RbFeS2 [C2/c], (001) slab, thickness t = 4.8 Å by MACE-MPA-0 (machine-learned potential) → surface energy 0.52 J/m²
La8PtAu2 [C2/m], (110) surface, 10.0 Å film by DFT (PBEsol) → surface energy 0.93 J/m²
ScNi2Zn [P4/mmm], (110) slab, thickness t = 6.6 Å by DFT (PBEsol) → surface energy 1.44 J/m²
Ca2Ni2Zn [Immm], (100) slab, thickness t = 4.1 Å by r2SCAN meta-GGA → surface energy 0.95 J/m²
YSc4 [I4/mmm], (110) slab, thickness t = 9.3 Å by HISS (remark: doubtful: it includes the strain energy of another functional's geometry) → surface energy 1.07 J/m²
MgCd4S3Te2 [I-4m2], (100) slab, thickness t = 6.5 Å by HSE06 hybrid DFT → surface energy 0.36 J/m²
RbAu2PSe4 [I222], (010) slab, thickness t = 12.0 Å by DFT (PBEsol) → surface energy 0.11 J/m²
Pb4SSe3 [C2/m], (010) slab, thickness t = 8.6 Å by DFT-LDA → surface energy 0.44 J/m²
Ga3NPAs [Imm2], (010) slab, thickness t = 3.7 Å by SevenNet-0 (machine-learned potential) → surface energy 0.40 J/m²
V4Cr2Mn3 [P-3m1], (0001) slab, thickness t = 14.9 Å by HSEsol (remark: doubtful: it includes the strain energy of another functional's geometry) → surface energy 3.92 J/m²
AgCu9 [Pmmm], (110) slab, thickness t = 8.3 Å by DFT (PBEsol) → surface energy 1.52 J/m²
O3-NaCoO2 [R-3m], (11-20) surface, 7.2 Å film by r2SCAN meta-GGA (remark: doubtful: the run may have ended in a false, metastable or unconverged electronic or spin state) → surface energy 1.98 J/m²
Cd3Hg2Te5 [Imm2], (100) slab, thickness t = 9.2 Å by Stillinger-Weber (force field) → surface energy 0.52 J/m²
PdNi2Au3Sn6 [P-3m1], (10-10) surface, 3.6 Å film by HSEsol (remark: doubtful: it includes the strain energy of another functional's geometry) → surface energy 0.93 J/m²
TaRh2 [Pnma], (001) slab, thickness t = 4.1 Å by r2SCAN meta-GGA → surface energy 2.42 J/m²
Hf3WC4 [C2/m], (010) slab, thickness t = 8.0 Å by HISS (remark: doubtful: it includes the strain energy of another functional's geometry) → surface energy 3.53 J/m²
AgSbS2 [P4mm], (100) slab, thickness t = 11.0 Å by MS2 (remark: doubtful: it includes the strain energy of another functional's geometry) → surface energy 0.10 J/m²
Y2PdAuAl4 [Amm2], (010) slab, thickness t = 10.9 Å by HSE06 hybrid DFT (remark: doubtful: it includes the strain energy of another functional's geometry) → surface energy 1.53 J/m²
BaCdAsF [P4/nmm], (100) surface, 6.6 Å film by DFT-LDA (remark: doubtful: it includes the strain energy of another functional's geometry) → surface energy 0.79 J/m²
PdNiSn4 [P2_1/c], (010) slab, thickness t = 13.9 Å by HSE03 (remark: doubtful: it includes the strain energy of another functional's geometry) → surface energy 0.69 J/m²
Sc5HfN4 [C2/m], (100) slab, thickness t = 6.7 Å by DFT (PBEsol) → surface energy 1.26 J/m²
Pd8SbSe2 [C2/m], (100) surface, 20.9 Å film by r2SCAN meta-GGA → surface energy 0.59 J/m²
YbCuAs2 [P4/nmm], (100) slab, thickness t = 3.9 Å by BLYP (remark: doubtful: it includes the strain energy of another functional's geometry) → surface energy 0.65 J/m²
Cd2Hg2STe3 [R3m], (11-20) slab, thickness t = 4.5 Å by HSE06 hybrid DFT (remark: doubtful: it includes the strain energy of another functional's geometry) → surface energy 0.11 J/m²